Calculated properties

Compound, Space group, Case, Theory, Remark, Result
amorphous phase of In-Ga-Zn-O with 1:1:4 cation stoichiometry, -, "Zn atom (bonded to 4 O; 3.69 Å from the defect) at an O vacancy holding two H (charge +2; as one H on metal and a hydroxyl; the missing O was bonded to 1 Ga and 2 Zn; nearest metals Ga at 1.8 Å, Zn at 1.9 Å, Zn at 2.9 Å, Ga at 3.3 Å and Zn at 3.4 Å)", r2SCAN, "such values missed their lab check; a learned potential made the glass; the sign means little, as η is near 1", quadrupole coupling C_Q of ⁶⁷Zn 17.7 MHz; field-gradient asymmetry η 0.92
tetragonal perovskite BaTiO3, -, "Ba-site Sb, with the pure elements as reservoirs", rev-vdW-DF2 with HSE06 band edges, the perfect host is probably unstable at 0 K; not checked against measurements, formation energy with Fermi level in mid gap 3.92 eV; most stable charge with Fermi level in mid gap 1 e
the gas-phase reaction V(O)Me3 → V(O)Me2 + Me, -, -, PBE0-D3(BJ), -, bond dissociation enthalpy at 298 K 230.1 kJ/mol; reaction entropy at 298 K and 1 bar 160 J/(mol K)
hydroxylated rutile SnO2(110) with 4.7 terminal and 4.7 bridging OH groups per nm², -, "reaction O-H* + O-InMe2* → (O)2InMe* + CH4 (later ligand exchange; following O-H* + InMe3 → O-InMe2* + CH4; the grafted In is bonded to one O and one OH of the surface), 1.29 nm² cell", RPBE//r²SCAN+rVV10, r2SCAN+rVV10 missed its lab check on barriers; sensitive to the slab's thickness, activation barrier 1.14 eV; reverse barrier (from the adsorbed products) 1.73 eV
CH3C(CH)O on the (111) surface of rhodium, -, -, rev-vdW-DF2, -, net Bader charge on the adsorbate -0.39 e; work function change on adsorption (one adsorbate per 1.01 nm²) -0.76 eV; highest harmonic wavenumber of the adsorbate 3058 cm-1
bare W(110) surface, -, "reaction AlEt3 → C6H14Al* + H* (by C-H scission; AlEt3 = triethylaluminium), 1.13 nm² cell, gas at 10 Pa", transition-state theory on optB88-vdW//r²SCAN+rVV10, "r2SCAN+rVV10 missed its lab check on sticking probabilities; a lower path may exist; a lower, reacted state exists; with estimated vibrations", "log10 of the net rate per site in s⁻¹, ignoring competing reactions (150 °C) 4.4; log10 of the net rate per site in s⁻¹, ignoring competing reactions (250 °C) 4.3; log10 of the net rate per site in s⁻¹, ignoring competing reactions (350 °C) 4.3; log10 of the net rate per site in s⁻¹, ignoring competing reactions (450 °C) 4.3"
"SiOCN glass (H atomic fraction 11%, model stoichiometry Si40O40N18C10H14)", -, "reaction Si-N + H2O → Si-OH + H-N of one molecule with one Si-N bond, mean over 3 typical bonds", r²SCAN+rVV10, this method missed its lab check on reaction energies; the glass is a bond-switching model; at some sites the attacked bond doesn't fully break; at some sites it includes a lasting rearrangement of the glass, "reaction energy (from the free gas and the empty glass, negative if favourable) 0.72 eV"
gaseous HfI(NMe2)2, -, name: bis(dimethylamido)iodohafnium, ωB97X-D3(BJ), -, Hf-I distance 2.725 Å; Hf-N distance (center to ligand) 2.013 Å; smallest I-Hf-N angle 121 degrees; largest I-Hf-N angle 122 degrees; N-Hf-N angle 117 degrees
ZnO, -, "Zn-site Ta, charge +3, atom: Zn with 3 O at 1.90 Å, 5.4 Å from the defect", r2SCAN, -, Bader charge of Zn (ground state) 1.23 e; change in the Bader charge of Zn (from the perfect crystal) -0.04 e
elementary step CH3N(C)CH2CH2NC* → CH3N(C)CH2CHNC* + H* at the Al/Co-terminated (110) surface of CoAl, -, -, optB88-vdW//rev-vdW-DF2, not checked against measurements, reaction energy (each species adsorbed separately) 0.11 eV
Ir, "Fm-3m, #225", "Al_Ir-H_i pair, 108-site supercell", RPBE on rescaled r²SCAN geometries, not checked against measurements, "binding energy (of the most stable configuration found, positive if they attract) 0.058 eV"
amorphous phase of In-Ga-Zn-O with 2:1:1 cation stoichiometry, -, "In atom (bonded to 6 O at 2.05 to 2.45 Å), defect-free, quenched sample 6", r²SCAN with semicore states, "such values missed their lab check, which had only other elements; a learned potential made the glass", quadrupole coupling C_Q of ¹¹⁵In -263 MHz
Mg3CdTe4, P-43m, "Mn on Cd's site, an ordered alloy", r²SCAN+rVV10, -, Bader charge of the Mn atom (defect charge 0) 1.00 e
wurtzite AlN with Li on 12.5% of the cation sites and Si on 25% of the cation sites, -, "stress-free, one quasi-random Al30Si12Li6N48 cell", PBEsol, not checked against measurements, lattice constant a 3.081 Å; lattice constant c 4.932 Å
MgO, -, "Mg-site Ba, neutral, 1e20 defects/cm³", HSE06 (partly with r²SCAN force constants) + T-matrix and Boltzmann transport, the same calculation in r2SCAN missed its lab check, mean phonon-defect scattering rate from the mass change alone (2 THz) 3.6 ns⁻¹; mean phonon-defect scattering rate from the mass change alone (3 THz) 63 ns⁻¹; mean phonon-defect scattering rate from the mass change alone (4 THz) 450 ns⁻¹; mean phonon-defect scattering rate from the mass change alone (6 THz) 59 ns⁻¹; mean phonon-defect scattering rate from the mass change alone (8 THz) 28 ns⁻¹; mean phonon-defect scattering rate from the mass change alone (12 THz) 21 ns⁻¹
supported Al_4 cluster on Ru(0001) with a quarter-monolayer (2×2) adlayer of hcp-site O, -, unreacted with the surface, r²SCAN+rVV10, "this method missed its lab check; a larger cell may hold a lower, longer shape; rests on an intact structure that is metastable against reacting with the surface; the slab's magnetism may be an artefact", energy of the heaped or upright form less the flat-lying form 0.96 eV